Computed values

## TiPd$_9$Zn$_2$ in P4/mmm, tetragonal
r²SCAN results
Bader volume averaged over Ti sites: 9.4 Å³
Bader volume averaged over Pd sites: 15.9 Å³
Bader volume averaged over Zn sites: 11.4 Å³

## Co$_2$IrAl$_4$ in R-3m, rhombohedral
r²SCAN results
Bader volume averaged over Co sites: 21.1 Å³
Bader volume averaged over Ir sites: 26.1 Å³
Bader volume averaged over Al sites: 6.4 Å³

## TiPd5Au6 in Cmmm
r²SCAN results
Bader volume averaged over Ti sites: 9.6 Å³
Bader volume averaged over Pd sites: 15.5 Å³
Bader volume averaged over Au sites: 17.7 Å³

## Ba$_3$Pd$_2$ScO$_9$ in P-3m1, trigonal
r²SCAN results
Bader volume averaged over Ba sites: 21.0 Å³
Bader volume averaged over Pd sites: 10.4 Å³
Bader volume averaged over Sc sites: 8.2 Å³
Bader volume averaged over O sites: 12.1 Å³

## Cs$_2$PbTa$_6$Cl$_{18}$ in R-3, rhombohedral
r²SCAN results
Bader volume averaged over Cs sites: 37.1 Å³
Bader volume averaged over Pb sites: 24.9 Å³
Bader volume averaged over Ta sites: 13.8 Å³
Bader volume averaged over Cl sites: 28.6 Å³

## BiTa$_3$O$_9$ in P2$_1$/m, monoclinic
r²SCAN results
Bader volume averaged over Bi sites: 16.9 Å³
Bader volume averaged over Ta sites: 9.1 Å³
Bader volume averaged over O sites: 13.7 Å³

## K2ThO3 in C2/m
r²SCAN results
Bader volume averaged over K sites: 19.9 Å³
Bader volume averaged over Th sites: 18.9 Å³
Bader volume averaged over O sites: 17.6 Å³

## Pr$_3$Ni$_4$Ge$_4$ in Immm, orthorhombic
r²SCAN results
Bader volume averaged over Pr sites: 20.3 Å³
Bader volume averaged over Ni sites: 16.0 Å³
Bader volume averaged over Ge sites: 20.5 Å³

## RbScInTe$_3$ in P2$_1$/m, monoclinic
r2SCAN+rVV10 results
Bader volume averaged over Rb sites: 29.4 Å³
Bader volume averaged over Sc sites: 11.8 Å³
Bader volume averaged over In sites: 25.5 Å³
Bader volume averaged over Te sites: 46.1 Å³

## Ni8Pt3Ga in Cm
r²SCAN results
Bader volume averaged over Ni sites: 10.7 Å³
Bader volume averaged over Pt sites: 16.5 Å³
Bader volume averaged over Ga sites: 10.9 Å³

## EuCrH$_5$ in Pnma, orthorhombic
r²SCAN results
Bader volume averaged over Eu sites: 18.3 Å³
Bader volume averaged over Cr sites: 10.2 Å³
Bader volume averaged over H sites: 7.3 Å³

## Y4Rh9Ge5 in R-3m
r²SCAN results
Bader volume averaged over Y sites: 15.2 Å³
Bader volume averaged over Rh sites: 19.1 Å³
Bader volume averaged over Ge sites: 14.6 Å³

## Ca$_5$Ga$_5$Sn in P-6m2, hexagonal
r²SCAN results
Bader volume averaged over Ca sites: 15.8 Å³
Bader volume averaged over Ga sites: 25.7 Å³
Bader volume averaged over Sn sites: 57.1 Å³

## La$_2$MnGe$_4$ in Amm2, orthorhombic
r²SCAN results
Bader volume averaged over La sites: 22.8 Å³
Bader volume averaged over Mn sites: 14.1 Å³
Bader volume averaged over Ge sites: 25.2 Å³

## CeRh in Cmcm, orthorhombic
r²SCAN results
Bader volume averaged over Ce sites: 20.1 Å³
Bader volume averaged over Rh sites: 23.2 Å³

## SrLa2Zn2Ga2 in R-3m
r²SCAN results
Bader volume averaged over Sr sites: 21.5 Å³
Bader volume averaged over La sites: 25.2 Å³
Bader volume averaged over Zn sites: 23.2 Å³
Bader volume averaged over Ga sites: 27.9 Å³

## Sc$_3$Au$_2$Al$_4$ in C2/m, monoclinic
r²SCAN results
Bader volume averaged over Sc sites: 11.7 Å³
Bader volume averaged over Au sites: 32.6 Å³
Bader volume averaged over Al sites: 16.4 Å³

## Sc$_2$W$_3$Ge$_4$ in P2$_1$/c, monoclinic
r²SCAN results
Bader volume averaged over Sc sites: 11.0 Å³
Bader volume averaged over W sites: 17.6 Å³
Bader volume averaged over Ge sites: 18.4 Å³

## LaCr$_4$N$_4$ in I4/m, tetragonal
r²SCAN results
Bader volume averaged over La sites: 16.7 Å³
Bader volume averaged over Cr sites: 10.1 Å³
Bader volume averaged over N sites: 10.9 Å³

## Y$_3$HfRh$_4$ in P4/mmm, tetragonal
r²SCAN results
Bader volume averaged over Y sites: 14.5 Å³
Bader volume averaged over Hf sites: 13.4 Å³
Bader volume averaged over Rh sites: 24.3 Å³

## Sc$_2$ZrZn in P4mm, tetragonal
r²SCAN results
Bader volume averaged over Sc sites: 17.1 Å³
Bader volume averaged over Zr sites: 27.1 Å³
Bader volume averaged over Zn sites: 25.0 Å³

## Sc2MgPt4Zn in R-3m
r²SCAN results
Bader volume averaged over Sc sites: 9.5 Å³
Bader volume averaged over Mg sites: 5.2 Å³
Bader volume averaged over Pt sites: 23.5 Å³
Bader volume averaged over Zn sites: 11.7 Å³

## Y$_4$Zn$_2$S in C2/m, monoclinic
r²SCAN results
Bader volume averaged over Y sites: 20.2 Å³
Bader volume averaged over Zn sites: 32.7 Å³
Bader volume averaged over S sites: 26.9 Å³

## Sr$_6$PN$_2$F$_3$ in C2/m, monoclinic
r²SCAN results
Bader volume averaged over Sr sites: 19.8 Å³
Bader volume averaged over P sites: 40.9 Å³
Bader volume averaged over N sites: 22.1 Å³
Bader volume averaged over F sites: 18.9 Å³

## La$_3$SbN in P4/mbm, tetragonal
r2SCAN+rVV10 results
Bader volume averaged over La sites: 24.1 Å³
Bader volume averaged over Sb sites: 42.9 Å³
Bader volume averaged over N sites: 14.4 Å³

## Y$_2$MnIr$_3$ in R-3m, rhombohedral
r²SCAN results
Bader volume averaged over Y sites: 14.2 Å³
Bader volume averaged over Mn sites: 12.2 Å³
Bader volume averaged over Ir sites: 22.0 Å³

## Li4Yb3Ge2N6 in C2/m
r²SCAN results
Bader volume averaged over Li sites: 3.0 Å³
Bader volume averaged over Yb sites: 15.5 Å³
Bader volume averaged over Ge sites: 9.4 Å³
Bader volume averaged over N sites: 16.7 Å³

## BaCuF5 in Imma
r²SCAN results
Bader volume averaged over Ba sites: 24.5 Å³
Bader volume averaged over Cu sites: 7.0 Å³
Bader volume averaged over F sites: 14.5 Å³

## MgNiIr$_2$ in C2/m, monoclinic
r²SCAN results
Bader volume averaged over Mg sites: 5.0 Å³
Bader volume averaged over Ni sites: 12.6 Å³
Bader volume averaged over Ir sites: 18.8 Å³

## PdPt3Al4 in R3
r²SCAN results
Bader volume averaged over Pd sites: 20.4 Å³
Bader volume averaged over Pt sites: 24.7 Å³
Bader volume averaged over Al sites: 5.3 Å³

## TlAgIn$_2$Cl$_8$ in R-3, rhombohedral
r2SCAN+rVV10 results
Bader volume averaged over Tl sites: 33.8 Å³
Bader volume averaged over Ag sites: 19.1 Å³
Bader volume averaged over In sites: 17.1 Å³
Bader volume averaged over Cl sites: 30.0 Å³

## Mn3Fe in Pmm2
r²SCAN results
Bader volume averaged over Mn sites: 13.7 Å³
Bader volume averaged over Fe sites: 14.4 Å³